First-principles data

| Crystal | System | Theory | Remark | Result |
|---|---|---|---|---|
| subsurface interstitial H under the Ir(111) surface | the most weakly bound atom of an adsorbed layer of 15.5 H atoms/nm² (9 per cell), with the others left on the surface, most stable site up to 2.15 Å deep | rev-vdW-DF2 | - | lowest of the three vibrational frequencies of H (host atoms fixed) 709 1/cm; ν_mid(H) (middle of 3 modes, fixed host) 1006 1/cm; highest of the three vibrational frequencies of H (host atoms fixed) 1109 1/cm |
| the transition state for diffusion of H into the Rh(111) surface | the most weakly bound atom of an adsorbed layer of 10.6 H atoms/nm² (6 per cell), with the others left on the surface, between its most stable site up to 2.15 Å deep and that 2.15 to 4.3 Å deep | rev-vdW-DF2 | - | vibrational wavenumber of H in the frozen host (lower of two modes normal to the path) 1606 1/cm; upper transverse-mode frequency of hydrogen in the rigid-lattice approximation 1622 1/cm |
| transition state for H diffusion into Al-terminated Al₃Ta(110) | weakest-bound atom of a 10.0 atoms/nm² H adlayer (7 per supercell), between its preferred adsorption site and its preferred subsurface site in the top 2.15 Å, others still adsorbed | rev-vdW-DF2 | - | vibrational wavenumber of H in the frozen host (lower of two modes normal to the path) 809 1/cm; upper transverse-mode frequency of hydrogen in the rigid-lattice approximation 1832 1/cm |
| the transition state for diffusion of H into the Al/Sc-terminated Al3Sc(111) surface | 1.1 H atoms/nm², between its most stable site up to 2.15 Å deep and that 2.15 to 4.3 Å deep | rev-vdW-DF2 | - | vibrational wavenumber of H in the frozen host (lower of two modes normal to the path) 1158 1/cm; upper transverse-mode frequency of hydrogen in the rigid-lattice approximation 1372 1/cm |
| TS for H penetration into the Ni/Si-terminated NiSi(010) surface | axes b < a < c, 1.7 H atoms/nm², between its most stable site on the surface and that up to 2.15 Å deep | rev-vdW-DF2 | - | vibrational wavenumber of H in the frozen host (lower of two modes normal to the path) 1061 1/cm; upper transverse-mode frequency of hydrogen in the rigid-lattice approximation 1484 1/cm |
| the transition state for diffusion of H into the Ru(0001) surface | 1.7 H atoms/nm², between its most stable site on the surface and that up to 2.15 Å deep | rev-vdW-DF2 | - | vibrational wavenumber of H in the frozen host (lower of two modes normal to the path) 1443 1/cm; upper transverse-mode frequency of hydrogen in the rigid-lattice approximation 1446 1/cm |
| H absorbed interstitially just under the (110) surface of Mo | 6 H adatoms per cell (10.7 nm⁻²), the most weakly bound one moved to its preferred site between 2.15 and 4.3 Å deep while the rest remain adsorbed | rev-vdW-DF2 | - | lowest of the three vibrational frequencies of H (host atoms fixed) 1014 1/cm; ν_mid(H) (middle of 3 modes, fixed host) 1477 1/cm; highest of the three vibrational frequencies of H (host atoms fixed) 1514 1/cm |
| single H atom inserted into amorphous Ta₃₆Si₁₄N₅₀ | in one cell, at the most stable site, with nearby atoms Ta 1.83, Ta 1.90, N 2.24 Å away | DFT (r2SCAN) | a learned potential made the glass | lowest of the three H vibrational frequencies with host atoms fixed 915 1/cm; ν2 of H (fixed host, ν1 ≤ ν2 ≤ ν3) 1295 1/cm; highest of the three H vibrational frequencies with host atoms fixed 1755 1/cm |
| single H atom inserted into amorphous Ir₄₅Ta₅₅ | one cell, ground-state site, nearby Ta at 1.90, 1.94, 1.97 and 2.29 Å | DFT (r2SCAN) | a learned potential made the glass | lowest of the three H vibrational frequencies with host atoms fixed 806 1/cm; ν2 of H (fixed host, ν1 ≤ ν2 ≤ ν3) 1281 1/cm; highest of the three H vibrational frequencies with host atoms fixed 1495 1/cm |
| transition state for diffusion of H into the Si-terminated C54-TiSi2(111) surface | axes a < b < c, 1.5 H atoms/nm², between its most stable site up to 2.15 Å deep and that 2.15 to 4.3 Å deep | rev-vdW-DF2 | the clean surface is partly reconstructed | vibrational wavenumber of H in the frozen host (lower of two modes normal to the path) 508 1/cm; upper transverse-mode frequency of hydrogen in the rigid-lattice approximation 1573 1/cm |